| formula | space group | theory | V/N [Å3/atom] |
|---|---|---|---|
| tetragonal Cs5AuO2S | P4/mmm | LAK | 37.8 |